DFT (r2SCAN) run on Mg3Rh2Pd (space group Cmmm, orthorhombic) finished: partial DOS of Rh 4d states at E_F per eV and Rh atom = 0.59, partial DOS of Pd 4d states at E_F per eV and Pd atom = 0.18
DFT (r2SCAN) run on Sr6Ag2S (space group P21/c, monoclinic) finished: partial DOS of Sr 4d states at E_F per eV and Sr atom = 0.75, partial DOS of Ag 4d states at E_F per eV and Ag atom = 0.023, partial DOS of S 3p states at E_F per eV and S atom = 0.075